DFT results

1. VNa2KO4, slab model of the (100) surface, about 14 Å thick (on the ordered crystal's own axes), with Se for the outermost O: DFT (LDA) E_vac − E_CBM 4.7 eV
2. Ag2Sc2C (No. 166), (11-20) surface plane, 9.7 Å film: DFT (LDA) work function 3.3 eV
3. SnNiPdZr (No. 216), (1 1 0) surface plane, 6.8 Å film: DFT-PBEsol surface energy γ 1.5 J/m^2
4. AlCu2BSe4 (No. 82), (1 0 0) surface plane, 13.4 Å film: DFT-PBEsol E_vac − E_CBM 4.9 eV
5. MnScSi, slab model of the (100) surface, about 8 Å thick (on the ordered crystal's own axes): DFT-HSE06 (remark: doubtful) work function 3.7 eV
6. WPt3 (Pmmn), (100) surface, 9.1 Å film: DFT-HSE06 (remark: doubtful: it includes the strain energy of another functional's geometry) surface energy γ 2.2 J/m^2
7. Pt3Ni3Co10 (No. 44): DFT-r2SCAN calculated energy gap 0.0 eV
8. InZn4Pt3La2 (No. 115), neutral native lanthanum interstitial, 30-atom cell, from the pure elements: DFT-HSE06 (remark: doubtful: it includes the strain energy of another functional's geometry) formation energy 3.3 eV